Computed values

r2SCAN+rVV10 predicts that the reaction C5H13O2Si* + H* → C3H8 + C2H6O2Si* at a full inhibitor layer of trimethoxy(propyl)silane (bound by Si(nPr)(OMe)3 + H* → SiC5H13O2* + CH4O; 2.0 per nm²) on amorphous TiO2 with 4.1 OH per nm² (1.46 nm² cell) (remark: this method missed its lab check on layers' densities and losses; one patch of a glass that a learned potential made; other bonds change too) has an E_rxn, adsorbed final state of -0.09 eV, a ΔE_rxn (separated products) of 0.20 eV and an E_des of the gaseous product of 0.28 eV.